Relaxed structures from a DFT study of these cases:
- interstitial N in HfSi2 (Cmcm)
- interstitial N next to a vacancy of Hf in HfSi2 (Cmcm)
- off-center N on Si's site in HfSi2 (Cmcm)
- interstitial N next to a vacancy of Si in HfSi2 (Cmcm)

They can include metastable forms and reference structures, such as a clean host or a free molecule. Learned potentials proposed many of the starting structures, and made any amorphous part.

A periodic cell (Hf71NSi144), relaxed in r2SCAN:
216
Lattice="-10.9708 0 10.9216 -10.9708 0 -10.9216 0 -14.5954 10.9216" pbc="T T T"
Hf -10.977 -1.539 -8.194
Si -10.971 -3.653 -6.372
Si -12.8 -0.774 -6.374
Si -9.14 -0.777 -6.377
Si -9.14 -3.643 -4.55
Hf -14.628 -1.543 -4.555
Hf -10.975 -1.546 -4.55
Si -10.974 -6.527 -4.547
Si -12.8 -3.646 -4.55
Hf -7.342 -1.576 -4.54
Si -5.449 -0.7 -2.755
Si -10.971 -8.079 -2.724
Hf -12.802 -5.759 -2.726
Hf -9.145 -5.758 -2.726
Si -14.628 -3.654 -2.729
Si -10.97 -3.656 -2.731
Si -7.312 -3.664 -2.726
Si -16.456 -0.774 -2.735
Si -12.8 -0.774 -2.735
Si -9.149 -0.786 -2.729
Si -10.958 -10.934 -0.902
Hf -12.793 -8.835 -0.889
Hf -9.138 -8.837 -0.907
Si -14.628 -6.53 -0.897
Si -10.97 -6.525 -0.904
Si -7.315 -6.519 -0.908
Si -16.456 -3.647 -0.906
Si -12.799 -3.647 -0.906
Si -9.14 -3.641 -0.905
Si -5.488 -3.642 -0.917
Hf -18.283 -1.546 -0.908
Hf -14.628 -1.543 -0.91
Hf -10.972 -1.546 -0.908
Hf -7.319 -1.543 -0.927
Hf -3.657 -1.544 -0.904
Hf -10.979 -13.059 0.898
Si -9.142 -10.953 0.913
Si -12.801 -10.945 0.921
Si -14.628 -8.085 0.921
Si -10.965 -8.071 0.918
Si -7.314 -8.069 0.91
Hf -16.457 -5.752 0.916
Hf -12.798 -5.752 0.916
Hf -9.141 -5.751 0.914
Hf -5.486 -5.753 0.912
Si -18.285 -3.651 0.917
Si -10.97 -3.651 0.917
Si -14.628 -3.645 0.923
Si -7.311 -3.646 0.908
Si -3.657 -3.645 0.896
Si -20.111 -0.779 0.916
Si -16.456 -0.797 0.902
Si -12.799 -0.797 0.902
Si -9.145 -0.779 0.916
Si -5.496 -0.708 0.871
Si -1.818 -0.708 0.871
Si -12.792 -13.822 2.729
Si -9.131 -13.808 2.736
Si -7.306 -10.952 2.738
Si -14.628 -10.934 2.725
Si -10.972 -10.946 2.727
Hf -16.462 -8.838 2.741
Hf -12.793 -8.838 2.741
Hf -9.134 -8.847 2.736
Hf -5.486 -8.834 2.721
Si -18.289 -6.521 2.734
Si -14.628 -6.523 2.731
Si -10.966 -6.521 2.734
Si -7.311 -6.524 2.734
Si -3.657 -6.527 2.731
Si -20.114 -3.64 2.733
Si -16.455 -3.639 2.744
Si -12.801 -3.639 2.744
Si -9.141 -3.64 2.733
Si -5.482 -3.639 2.725
Si -1.832 -3.639 2.725
Hf -18.275 -1.542 2.742
Hf -10.98 -1.542 2.742
Hf -7.308 -1.539 2.728
Hf -3.657 -1.53 2.711
Hf -14.628 -1.528 2.767
Hf -14.628 -13.05 4.544
Si -5.473 -10.937 4.523
Si -7.313 -3.653 4.549
Si -3.657 -3.649 4.544
Si -9.144 -0.777 4.545
Si -5.484 -0.774 4.547
Hf -10.957 -13.055 4.556
Hf -7.26 -13.051 4.588
Si -16.462 -10.952 4.554
Si -12.794 -10.952 4.554
Si -9.128 -10.958 4.556
Si -18.29 -8.071 4.552
Si -14.628 -8.071 4.554
Si -10.965 -8.071 4.552
Si -7.308 -8.077 4.556
Si -3.657 -8.08 4.555
Hf -20.117 -5.756 4.552
Hf -16.458 -5.763 4.55
Hf -12.797 -5.763 4.55
Hf -9.138 -5.756 4.552
Hf -5.481 -5.756 4.554
Hf -1.833 -5.756 4.554
Si -18.28 -3.655 4.552
Si -14.628 -3.657 4.562
Si -10.975 -3.655 4.552
Si -16.448 -0.656 4.647
Si -12.807 -0.656 4.647
Si -16.459 -13.82 6.366
Si -12.796 -13.82 6.366
Si -9.111 -13.836 6.372
Si -18.285 -10.941 6.37
Si -14.628 -10.942 6.367
Si -10.97 -10.941 6.37
Si -7.329 -10.937 6.377
Hf -5.48 -8.878 6.388
Hf -1.834 -8.878 6.388
Hf -20.108 -8.837 6.372
Hf -16.457 -8.84 6.371
Hf -12.798 -8.84 6.371
Hf -9.147 -8.837 6.372
Si -18.289 -6.52 6.372
Si -14.628 -6.519 6.372
Si -10.967 -6.52 6.372
Si -7.31 -6.527 6.375
Si -3.657 -6.534 6.379
Si -16.466 -3.657 6.379
Si -12.789 -3.657 6.379
Si -9.144 -3.643 6.371
Si -5.485 -3.646 6.372
Hf -14.628 -1.584 6.367
Hf -10.943 -1.576 6.381
Hf -7.31 -1.546 6.371
Si -5.19 -13.626 6.536
Si -3.657 -10.912 6.488
N -3.657 -12.678 6.586
Hf -18.3 -13.055 8.184
Hf -14.628 -13.053 8.189
Hf -10.955 -13.055 8.184
Hf -7.292 -13.051 8.184
Si -20.123 -10.951 8.19
Si -16.46 -10.952 8.186
Si -12.796 -10.952 8.186
Si -9.133 -10.951 8.19
Si -18.287 -8.068 8.191
Si -14.628 -8.069 8.19
Si -10.968 -8.068 8.191
Si -7.314 -8.079 8.198
Si -3.657 -8.086 8.209
Hf -16.457 -5.766 8.195
Hf -12.799 -5.766 8.195
Hf -9.139 -5.758 8.196
Hf -5.483 -5.759 8.196
Si -14.628 -3.664 8.195
Si -10.973 -3.664 8.195
Si -7.314 -3.656 8.191
Si -9.136 -0.786 8.193
Si -12.836 -0.7 8.167
Si -5.524 -10.95 8.264
Si -1.79 -10.95 8.264
Si -5.356 -13.72 9.929
Si -1.958 -13.72 9.929
Si -3.657 -11.016 9.923
Si -20.129 -13.835 10.008
Si -16.463 -13.825 10.004
Si -12.792 -13.825 10.004
Si -9.126 -13.835 10.008
Si -18.288 -10.94 10.006
Si -14.628 -10.936 9.998
Si -10.968 -10.94 10.006
Si -7.326 -10.934 10.019
Hf -16.458 -8.838 10.005
Hf -12.797 -8.838 10.005
Hf -9.147 -8.837 10.015
Hf -5.492 -8.835 10.033
Si -14.628 -6.517 10.013
Si -10.97 -6.519 10.014
Si -7.315 -6.525 10.018
Si -12.797 -3.642 10.004
Si -9.144 -3.641 10.017
Hf -10.966 -1.543 9.995
Hf -18.291 -13.053 11.819
Hf -10.964 -13.053 11.819
Hf -7.306 -13.059 11.82
Hf -14.628 -13.046 11.808
Hf -3.657 -13.041 11.839
Si -9.143 -10.953 11.835
Si -16.463 -10.948 11.811
Si -12.793 -10.948 11.811
Si -5.484 -10.945 11.843
Si -14.628 -8.069 11.826
Si -10.971 -8.069 11.832
Si -7.32 -8.071 11.84
Hf -12.799 -5.753 11.834
Hf -9.144 -5.751 11.836
Si -10.973 -3.646 11.829
Si -16.482 -13.85 13.62
Si -12.773 -13.85 13.62
Si -14.628 -10.916 13.606
Si -7.313 -10.946 13.648
Hf -12.799 -8.834 13.642
Si -9.154 -13.808 13.657
Si -5.492 -13.822 13.651
Si -10.979 -10.952 13.659
Hf -9.15 -8.847 13.657
Si -10.974 -6.524 13.655
Hf -14.628 -13.061 15.272
Si -12.812 -10.937 15.444
Hf -11.025 -13.051 15.51
Hf -7.327 -13.055 15.478
Si -9.157 -10.958 15.478
Si -10.977 -8.077 15.477
Si -9.173 -13.836 17.294
Si -10.956 -10.937 17.298
Si -13.095 -13.626 17.458
Hf -10.993 -13.051 19.105

A periodic cell (Hf72NSi143), relaxed in r2SCAN:
216
Lattice="-10.9708 0 10.9216 -10.9708 0 -10.9216 0 -14.5954 10.9216" pbc="T T T"
Hf -10.968 -1.543 -8.191
Si -10.973 -3.653 -6.367
Si -12.795 -0.77 -6.376
Si -9.14 -0.767 -6.371
Hf -14.622 -1.544 -4.555
Hf -10.968 -1.54 -4.552
Si -10.979 -6.539 -4.538
Si -12.798 -3.646 -4.549
Si -9.144 -3.644 -4.547
Hf -7.309 -1.536 -4.548
Si -11.024 -8.116 -2.73
Hf -12.806 -5.745 -2.73
Hf -9.144 -5.75 -2.73
Si -14.631 -3.652 -2.73
Si -10.971 -3.65 -2.73
Si -7.317 -3.653 -2.73
Si -16.445 -0.787 -2.73
Si -12.795 -0.776 -2.73
Si -9.139 -0.764 -2.73
Si -5.475 -0.742 -2.73
Si -11.135 -10.935 -1.154
Hf -9.157 -8.87 -0.929
Hf -12.833 -8.778 -0.86
Si -14.637 -6.546 -0.929
Si -10.979 -6.539 -0.922
Si -7.322 -6.538 -0.915
Si -16.45 -3.65 -0.909
Si -12.798 -3.646 -0.912
Si -9.144 -3.644 -0.914
Si -5.491 -3.646 -0.914
Hf -18.273 -1.555 -0.903
Hf -14.622 -1.544 -0.906
Hf -10.968 -1.54 -0.908
Hf -7.309 -1.536 -0.913
Hf -3.662 -1.549 -0.908
Si -12.787 -10.948 0.833
Hf -10.97 -13.044 0.879
Si -9.135 -10.957 0.896
Si -14.652 -8.062 0.919
Si -10.972 -8.075 0.904
Si -7.325 -8.086 0.9
Hf -16.46 -5.753 0.911
Hf -12.807 -5.753 0.91
Hf -9.148 -5.756 0.903
Hf -5.489 -5.757 0.905
Si -18.287 -3.655 0.917
Si -14.63 -3.653 0.912
Si -10.973 -3.653 0.907
Si -7.316 -3.653 0.904
Si -3.66 -3.654 0.908
Si -20.109 -0.779 0.914
Si -16.452 -0.778 0.918
Si -12.795 -0.77 0.915
Si -9.14 -0.767 0.91
Si -5.486 -0.759 0.903
Si -1.828 -0.778 0.912
Si -12.788 -13.814 2.72
Si -9.143 -13.815 2.723
Si -14.633 -10.941 2.731
Si -10.979 -10.94 2.696
Si -7.334 -10.94 2.707
Hf -16.467 -8.838 2.74
Hf -12.805 -8.844 2.715
Hf -9.147 -8.836 2.727
Hf -5.497 -8.838 2.721
Si -18.289 -6.525 2.741
Si -14.634 -6.515 2.735
Si -10.977 -6.524 2.725
Si -7.318 -6.525 2.72
Si -3.663 -6.515 2.726
Si -20.114 -3.645 2.737
Si -16.457 -3.645 2.735
Si -12.801 -3.648 2.728
Si -9.143 -3.645 2.724
Si -5.486 -3.645 2.726
Si -1.831 -3.648 2.733
Hf -18.283 -1.544 2.736
Hf -14.628 -1.542 2.735
Hf -10.968 -1.543 2.73
Hf -7.312 -1.544 2.725
Hf -3.657 -1.542 2.726
Hf -10.968 -13.046 4.543
Hf -7.315 -13.045 4.548
Si -16.443 -10.955 4.54
Si -12.798 -10.951 4.54
Si -9.142 -10.945 4.547
Si -14.63 -8.074 4.548
Si -10.981 -8.073 4.544
Si -7.327 -8.066 4.544
Si -3.681 -8.062 4.542
Hf -9.149 -5.754 4.544
Hf -5.489 -5.753 4.55
Si -7.316 -3.655 4.544
Si -3.659 -3.653 4.549
Si -12.799 -0.778 4.549
Si -9.138 -0.779 4.547
Si -5.481 -0.778 4.543
Hf -14.622 -13.056 4.55
Si -5.467 -10.94 4.573
Si -18.296 -8.086 4.561
Hf -20.119 -5.756 4.558
Hf -16.46 -5.757 4.556
Hf -12.803 -5.754 4.551
Hf -1.836 -5.753 4.551
Si -18.287 -3.653 4.557
Si -14.631 -3.654 4.553
Si -10.971 -3.652 4.552
Si -16.457 -0.759 4.557
Hf -1.862 -8.778 6.321
Si -16.441 -13.834 6.369
Si -12.791 -13.821 6.369
Si -9.139 -13.813 6.37
Si -5.471 -13.793 6.377
Si -18.275 -10.952 6.371
Si -14.623 -10.945 6.369
Si -10.974 -10.938 6.367
Si -7.328 -10.93 6.363
Si -3.69 -10.907 6.361
Hf -20.128 -8.87 6.39
Hf -16.454 -8.843 6.369
Hf -12.803 -8.84 6.367
Hf -9.154 -8.831 6.367
Hf -5.518 -8.817 6.366
Si -18.292 -6.538 6.376
Si -14.63 -6.525 6.372
Si -10.976 -6.522 6.369
Si -7.325 -6.515 6.365
Si -3.666 -6.546 6.39
Si -16.462 -3.646 6.374
Si -12.802 -3.645 6.372
Si -9.137 -3.649 6.368
Si -5.479 -3.65 6.37
Hf -10.966 -1.552 6.367
Hf -7.302 -1.555 6.364
Hf -14.632 -1.549 6.369
Hf -18.252 -13.076 8.191
Hf -14.618 -13.057 8.191
Hf -10.968 -13.047 8.191
Hf -7.308 -13.034 8.191
Hf -3.647 -13.004 8.191
N -1.054 -11.287 8.191
Si -20.014 -10.981 8.191
Si -16.44 -10.957 8.191
Si -12.799 -10.95 8.191
Si -9.149 -10.941 8.191
Si -5.47 -10.926 8.191
Si -3.643 -8.156 8.191
Si -18.297 -8.091 8.191
Si -14.629 -8.072 8.191
Si -10.98 -8.068 8.191
Si -7.332 -8.057 8.191
Hf -16.461 -5.759 8.191
Hf -12.804 -5.752 8.191
Hf -9.153 -5.75 8.191
Hf -5.497 -5.747 8.191
Si -14.634 -3.655 8.191
Si -10.975 -3.653 8.191
Si -7.31 -3.658 8.191
Si -12.808 -0.792 8.191
Si -9.111 -0.809 8.191
Si -20.091 -13.843 10.013
Si -16.441 -13.834 10.014
Si -12.791 -13.821 10.014
Si -9.139 -13.813 10.013
Si -5.471 -13.793 10.006
Si -1.835 -13.84 10.011
Si -18.275 -10.952 10.011
Si -14.623 -10.945 10.013
Si -10.974 -10.938 10.015
Si -7.328 -10.93 10.02
Si -3.69 -10.907 10.022
Hf -16.454 -8.843 10.013
Hf -12.803 -8.84 10.016
Hf -9.154 -8.831 10.016
Hf -5.518 -8.817 10.016
Si -14.63 -6.525 10.011
Si -10.976 -6.522 10.014
Si -7.325 -6.515 10.017
Si -12.802 -3.645 10.01
Si -9.137 -3.649 10.014
Hf -10.966 -1.552 10.016
Hf -18.274 -13.062 11.832
Hf -14.622 -13.056 11.832
Hf -10.968 -13.046 11.84
Hf -7.315 -13.045 11.834
Hf -3.653 -13.046 11.838
Si -16.443 -10.955 11.843
Si -12.798 -10.951 11.842
Si -9.142 -10.945 11.836
Si -5.467 -10.94 11.809
Si -14.63 -8.074 11.835
Si -10.981 -8.073 11.839
Si -7.327 -8.066 11.838
Hf -12.803 -5.754 11.832
Hf -9.149 -5.754 11.838
Si -10.971 -3.652 11.83
Si -5.48 -13.815 13.649
Si -16.451 -13.815 13.655
Si -12.788 -13.814 13.662
Si -9.143 -13.815 13.659
Si -14.633 -10.941 13.652
Si -10.979 -10.94 13.686
Si -7.334 -10.94 13.675
Hf -12.805 -8.844 13.668
Hf -9.147 -8.836 13.655
Si -10.977 -6.524 13.657
Hf -7.303 -13.062 15.472
Hf -14.624 -13.046 15.467
Hf -10.97 -13.044 15.503
Si -9.135 -10.957 15.487
Si -12.787 -10.948 15.549
Si -10.972 -8.075 15.478
Si -12.806 -13.84 17.293
Si -9.12 -13.843 17.291
Si -11.135 -10.935 17.536
Hf -10.933 -13.16 19.113

A periodic cell (Hf72NSi143), relaxed in r2SCAN:
216
Lattice="-10.9708 0 10.9216 -10.9708 0 -10.9216 0 -14.5954 10.9216" pbc="T T T"
Hf -10.979 -1.539 -8.201
Si -10.974 -3.654 -6.374
Si -12.799 -0.763 -6.379
Si -9.151 -0.768 -6.379
Si -9.147 -3.648 -4.55
Hf -14.625 -1.544 -4.556
Hf -10.974 -1.544 -4.556
Hf -7.321 -1.548 -4.555
Si -10.979 -6.533 -4.548
Si -12.799 -3.646 -4.548
Si -10.955 -8.041 -2.71
Hf -9.141 -5.75 -2.727
Hf -12.799 -5.747 -2.721
Si -14.629 -3.652 -2.732
Si -10.969 -3.652 -2.732
Si -7.313 -3.651 -2.73
Si -16.456 -0.771 -2.736
Si -12.799 -0.774 -2.735
Si -9.142 -0.771 -2.736
Si -5.489 -0.763 -2.738
Si -11.24 -10.936 -1.14
Hf -9.159 -8.855 -0.907
Hf -12.799 -8.719 -0.862
Si -14.642 -6.492 -0.889
Si -10.957 -6.492 -0.889
Si -7.318 -6.538 -0.903
Si -16.463 -3.642 -0.909
Si -12.799 -3.641 -0.905
Si -9.136 -3.642 -0.909
Si -5.484 -3.646 -0.908
Hf -18.288 -1.542 -0.913
Hf -14.629 -1.546 -0.913
Hf -10.969 -1.546 -0.913
Hf -7.31 -1.542 -0.913
Hf -3.654 -1.543 -0.916
Hf -10.991 -13.023 0.883
Si -9.151 -10.947 0.908
Si -14.647 -8.054 0.928
Si -10.952 -8.054 0.928
Si -7.315 -8.086 0.916
Hf -5.48 -5.758 0.915
Hf -16.467 -5.746 0.92
Hf -12.799 -5.732 0.933
Hf -9.131 -5.746 0.92
Si -18.294 -3.652 0.909
Si -7.305 -3.652 0.909
Si -3.652 -3.653 0.907
Si -14.632 -3.648 0.915
Si -10.967 -3.648 0.915
Si -20.123 -0.762 0.904
Si -16.461 -0.779 0.905
Si -12.799 -0.784 0.903
Si -9.137 -0.779 0.905
Si -5.476 -0.762 0.904
Si -1.828 -0.749 0.89
Si -12.799 -10.916 0.964
Si -12.799 -13.805 2.714
Si -9.16 -13.807 2.718
Si -14.622 -10.928 2.723
Si -10.977 -10.928 2.723
Si -7.339 -10.944 2.71
Hf -5.48 -8.851 2.738
Hf -16.461 -8.833 2.744
Hf -9.138 -8.833 2.744
Si -18.294 -6.534 2.736
Si -14.636 -6.505 2.744
Si -10.963 -6.505 2.744
Si -7.304 -6.534 2.736
Si -3.652 -6.55 2.744
Si -20.123 -3.647 2.731
Si -16.464 -3.642 2.734
Si -12.799 -3.642 2.727
Si -9.135 -3.642 2.734
Si -5.476 -3.647 2.731
Si -1.828 -3.649 2.73
Hf -18.297 -1.547 2.725
Hf -14.631 -1.542 2.73
Hf -10.968 -1.542 2.73
Hf -7.302 -1.547 2.725
Hf -3.649 -1.539 2.721
Hf -12.799 -8.809 2.751
Hf -7.329 -13.056 4.537
Hf -14.624 -13.043 4.545
Hf -10.974 -13.043 4.545
Si -3.654 -3.654 4.547
Si -16.471 -0.788 4.539
Si -9.128 -0.788 4.539
Si -5.477 -0.768 4.543
Si -5.469 -10.965 4.568
Si -16.465 -10.946 4.558
Si -12.799 -10.939 4.554
Si -9.133 -10.946 4.558
Si -18.294 -8.081 4.559
Si -14.632 -8.062 4.561
Si -10.967 -8.062 4.561
Si -7.304 -8.081 4.559
Si -3.634 -8.111 4.584
Hf -20.122 -5.76 4.554
Hf -16.466 -5.754 4.558
Hf -9.132 -5.754 4.558
Hf -5.476 -5.76 4.554
Hf -1.828 -5.758 4.554
Hf -12.799 -5.749 4.56
Si -18.294 -3.656 4.551
Si -7.305 -3.656 4.551
Si -14.632 -3.65 4.554
Si -10.967 -3.65 4.554
Si -12.799 -0.763 4.553
Si -5.509 -13.835 6.346
Si -3.691 -10.997 6.347
Si -16.453 -13.819 6.365
Si -12.799 -13.818 6.367
Si -9.146 -13.819 6.365
Si -18.278 -10.946 6.366
Si -14.627 -10.937 6.374
Si -10.972 -10.937 6.374
Si -7.321 -10.946 6.366
Hf -20.111 -8.852 6.381
Hf -5.487 -8.852 6.381
Hf -16.456 -8.838 6.378
Hf -12.799 -8.833 6.379
Hf -9.143 -8.838 6.378
Si -18.291 -6.535 6.377
Si -14.63 -6.516 6.379
Si -10.968 -6.516 6.379
Si -7.308 -6.535 6.377
Si -3.648 -6.533 6.373
Si -16.459 -3.646 6.371
Si -12.799 -3.641 6.372
Si -9.139 -3.646 6.371
Si -5.48 -3.648 6.371
Hf -14.631 -1.543 6.362
Hf -10.968 -1.543 6.362
Hf -7.306 -1.548 6.366
Hf -1.828 -8.929 6.465
Hf -3.721 -13.131 8.149
Hf -14.629 -13.051 8.187
Hf -10.97 -13.051 8.187
Hf -18.289 -13.048 8.185
Hf -7.309 -13.048 8.185
Si -20.178 -10.965 8.205
Si -16.459 -10.951 8.191
Si -9.14 -10.951 8.191
Si -5.42 -10.965 8.205
Si -12.799 -10.95 8.191
Si -18.293 -8.083 8.202
Si -14.629 -8.07 8.198
Si -10.969 -8.07 8.198
Si -7.306 -8.083 8.202
Si -3.673 -8.041 8.211
Hf -16.46 -5.755 8.197
Hf -12.799 -5.75 8.196
Hf -9.139 -5.755 8.197
Hf -5.486 -5.75 8.195
Si -14.63 -3.651 8.189
Si -10.969 -3.651 8.189
Si -7.314 -3.651 8.191
Si -12.799 -0.779 8.172
Si -9.138 -0.763 8.184
N -1.828 -10.544 8.857
Si -3.387 -10.936 9.782
Si -20.116 -13.81 10.007
Si -16.46 -13.823 10.005
Si -12.799 -13.823 10.007
Si -9.138 -13.823 10.005
Si -5.482 -13.81 10.007
Si -1.828 -13.787 9.96
Si -18.312 -10.948 10.009
Si -14.629 -10.946 10.012
Si -10.97 -10.946 10.012
Si -7.287 -10.948 10.009
Hf -5.469 -8.855 10.014
Hf -16.46 -8.848 10.018
Hf -12.799 -8.845 10.016
Hf -9.139 -8.848 10.018
Si -14.628 -6.528 10.018
Si -10.971 -6.528 10.018
Si -7.31 -6.538 10.019
Si -12.799 -3.644 10.013
Si -9.144 -3.646 10.014
Hf -10.973 -1.543 10.006
Hf -18.285 -13.058 11.829
Hf -14.632 -13.062 11.824
Hf -10.967 -13.062 11.824
Hf -7.314 -13.058 11.829
Hf -3.637 -13.023 11.805
Si -16.457 -10.958 11.833
Si -12.799 -10.962 11.831
Si -9.142 -10.958 11.833
Si -5.476 -10.947 11.829
Si -14.625 -8.084 11.84
Si -10.974 -8.084 11.84
Si -7.313 -8.086 11.837
Hf -12.799 -5.762 11.839
Hf -9.148 -5.758 11.837
Si -10.976 -3.653 11.828
Si -16.469 -13.828 13.642
Si -12.799 -13.83 13.638
Si -9.13 -13.828 13.642
Si -5.467 -13.807 13.639
Si -14.634 -10.958 13.648
Si -10.965 -10.958 13.648
Si -7.289 -10.944 13.631
Hf -12.799 -8.865 13.672
Hf -9.148 -8.851 13.66
Si -10.976 -6.55 13.665
Hf -14.641 -13.085 15.441
Hf -10.957 -13.085 15.441
Hf -7.299 -13.056 15.458
Si -12.799 -10.991 15.508
Si -9.159 -10.965 15.49
Si -10.994 -8.111 15.505
Si -12.799 -13.756 17.293
Si -9.118 -13.835 17.267
Si -10.937 -10.997 17.268
Hf -10.907 -13.131 19.071

A periodic cell (Hf72NSi143), relaxed in r2SCAN:
216
Lattice="-10.9708 0 10.9216 -10.9708 0 -10.9216 0 -14.5954 10.9216" pbc="T T T"
Hf -10.989 -1.548 -8.189
Si -10.971 -3.653 -6.369
Si -9.146 -0.774 -6.376
Si -12.799 -0.784 -6.349
Si -10.964 -6.514 -4.552
Si -12.799 -3.644 -4.548
Si -9.136 -3.641 -4.548
Hf -14.631 -1.542 -4.544
Hf -10.967 -1.542 -4.544
Hf -7.307 -1.536 -4.549
Si -10.967 -8.065 -2.736
Hf -9.137 -5.75 -2.729
Hf -12.799 -5.75 -2.73
Si -14.631 -3.652 -2.727
Si -10.967 -3.652 -2.727
Si -7.307 -3.651 -2.727
Si -16.464 -0.775 -2.729
Si -12.799 -0.777 -2.724
Si -9.135 -0.775 -2.729
Si -5.468 -0.776 -2.727
Si -10.996 -10.924 -0.912
Hf -12.799 -8.796 -0.907
Hf -9.146 -8.843 -0.914
Si -14.631 -6.514 -0.911
Si -10.967 -6.514 -0.911
Si -7.314 -6.525 -0.909
Si -5.484 -3.653 -0.899
Si -16.462 -3.642 -0.906
Si -12.799 -3.642 -0.909
Si -9.137 -3.642 -0.906
Hf -3.681 -1.607 -0.88
Hf -18.291 -1.542 -0.907
Hf -14.632 -1.543 -0.909
Hf -10.967 -1.543 -0.909
Hf -7.307 -1.542 -0.907
Si -1.828 -0.673 0.845
Hf -11.009 -13.055 0.886
Si -9.158 -10.961 0.907
Si -12.799 -10.95 0.886
Si -14.63 -8.067 0.912
Si -10.969 -8.067 0.912
Si -7.32 -8.077 0.909
Hf -16.456 -5.752 0.912
Hf -9.142 -5.752 0.912
Hf -5.491 -5.765 0.919
Hf -12.799 -5.749 0.91
Si -18.287 -3.653 0.913
Si -14.629 -3.651 0.912
Si -10.969 -3.651 0.912
Si -7.311 -3.653 0.913
Si -3.655 -3.666 0.92
Si -20.115 -0.78 0.921
Si -16.462 -0.771 0.909
Si -12.799 -0.773 0.907
Si -9.137 -0.771 0.909
Si -5.484 -0.78 0.921
Si -12.799 -13.878 2.717
Si -9.158 -13.809 2.721
Si -14.624 -10.954 2.716
Si -10.974 -10.954 2.716
Si -7.321 -10.948 2.725
Hf -16.452 -8.845 2.73
Hf -12.799 -8.839 2.728
Hf -9.147 -8.845 2.73
Hf -5.493 -8.845 2.726
Si -18.279 -6.526 2.732
Si -14.626 -6.521 2.732
Si -10.972 -6.521 2.732
Si -7.32 -6.526 2.732
Si -3.661 -6.521 2.733
Si -1.828 -3.653 2.735
Si -20.112 -3.643 2.734
Si -16.455 -3.642 2.735
Si -12.799 -3.642 2.733
Si -9.143 -3.642 2.735
Si -5.486 -3.643 2.734
Hf -18.28 -1.54 2.739
Hf -14.631 -1.541 2.726
Hf -10.968 -1.541 2.726
Hf -7.318 -1.54 2.739
Hf -3.638 -1.548 2.732
Hf -14.618 -13.058 4.538
Hf -10.98 -13.058 4.538
Hf -7.313 -13.057 4.55
Si -16.452 -10.956 4.548
Si -12.799 -10.954 4.543
Si -9.147 -10.956 4.548
Si -5.491 -10.949 4.546
Si -18.279 -8.074 4.55
Si -14.626 -8.072 4.55
Si -10.973 -8.072 4.55
Si -7.32 -8.074 4.55
Si -3.665 -8.069 4.545
Si -12.799 -0.796 4.527
Si -5.481 -0.774 4.546
Hf -20.107 -5.751 4.553
Hf -16.452 -5.75 4.554
Hf -9.146 -5.75 4.554
Hf -5.492 -5.751 4.553
Hf -1.828 -5.756 4.557
Hf -12.799 -5.748 4.552
Si -3.657 -3.653 4.553
Si -18.28 -3.649 4.556
Si -14.624 -3.644 4.563
Si -10.975 -3.644 4.563
Si -7.318 -3.649 4.556
Si -16.442 -0.767 4.565
Si -9.157 -0.767 4.565
Si -16.46 -13.822 6.369
Si -12.799 -13.828 6.376
Si -9.139 -13.822 6.369
Si -5.461 -13.809 6.386
Si -18.285 -10.945 6.368
Si -14.626 -10.948 6.366
Si -10.972 -10.948 6.366
Si -7.313 -10.945 6.368
Si -3.653 -10.929 6.363
Hf -20.108 -8.839 6.365
Hf -16.453 -8.845 6.369
Hf -12.799 -8.845 6.37
Hf -9.145 -8.845 6.369
Hf -5.49 -8.839 6.365
Hf -1.828 -8.81 6.353
Si -18.28 -6.523 6.372
Si -14.626 -6.526 6.371
Si -10.972 -6.526 6.371
Si -7.318 -6.523 6.372
Si -3.664 -6.514 6.369
Si -16.447 -3.64 6.376
Si -12.799 -3.64 6.392
Si -9.152 -3.64 6.376
Si -5.491 -3.641 6.374
Hf -14.609 -1.529 6.401
Hf -10.99 -1.529 6.401
Hf -7.32 -1.536 6.373
Hf -18.301 -13.053 8.193
Hf -14.632 -13.055 8.188
Hf -10.966 -13.055 8.188
Hf -7.298 -13.053 8.193
Hf -3.53 -13.024 8.212
Si -20.126 -10.953 8.19
Si -16.464 -10.954 8.188
Si -12.799 -10.955 8.188
Si -9.135 -10.954 8.188
Si -5.473 -10.953 8.19
Si -1.828 -10.855 8.165
Si -18.284 -8.075 8.19
Si -14.628 -8.075 8.191
Si -10.97 -8.075 8.191
Si -7.315 -8.075 8.19
Si -3.66 -8.065 8.186
Hf -16.456 -5.758 8.192
Hf -12.799 -5.772 8.192
Hf -9.143 -5.758 8.192
Hf -5.49 -5.75 8.192
Si -14.62 -3.662 8.206
Si -10.978 -3.662 8.206
Si -7.321 -3.651 8.195
Si -9.16 -0.776 8.194
Si -12.799 -0.672 8.349
N -1.828 -13.734 9.299
Si -20.171 -13.822 10.009
Si -16.467 -13.82 10.009
Si -12.799 -13.82 10.008
Si -9.131 -13.82 10.009
Si -5.428 -13.822 10.009
Si -18.292 -10.94 10.007
Si -14.631 -10.944 10.007
Si -10.968 -10.944 10.007
Si -7.307 -10.94 10.007
Si -3.632 -10.924 10.01
Hf -16.457 -8.843 10.01
Hf -12.799 -8.844 10.01
Hf -9.141 -8.843 10.01
Hf -5.482 -8.843 10.007
Si -14.631 -6.524 10.015
Si -10.968 -6.524 10.015
Si -7.314 -6.525 10.012
Si -12.799 -3.672 10.023
Si -9.144 -3.653 10.023
Hf -10.946 -1.607 10.042
Hf -18.303 -13.053 11.822
Hf -14.632 -13.052 11.824
Hf -10.966 -13.052 11.824
Hf -7.296 -13.053 11.822
Hf -3.618 -13.055 11.808
Si -16.463 -10.954 11.828
Si -12.799 -10.952 11.828
Si -9.135 -10.954 11.828
Si -5.47 -10.961 11.829
Si -14.631 -8.075 11.833
Si -10.967 -8.075 11.833
Si -7.308 -8.077 11.831
Hf -12.799 -5.774 11.841
Hf -9.136 -5.765 11.841
Si -10.973 -3.666 11.841
Si -12.799 -13.822 13.639
Si -5.47 -13.809 13.642
Si -14.631 -10.941 13.646
Si -10.967 -10.941 13.646
Si -7.307 -10.948 13.647
Hf -12.799 -8.841 13.648
Hf -9.135 -8.845 13.648
Si -16.459 -13.819 13.651
Si -9.14 -13.819 13.651
Si -10.967 -6.521 13.655
Hf -7.315 -13.057 15.472
Hf -14.627 -13.05 15.461
Hf -10.972 -13.05 15.461
Si -12.799 -10.945 15.467
Si -9.137 -10.949 15.468
Si -10.963 -8.069 15.467
Si -12.799 -13.897 17.238
Si -9.167 -13.809 17.308
Si -10.974 -10.929 17.285
Hf -11.098 -13.024 19.134
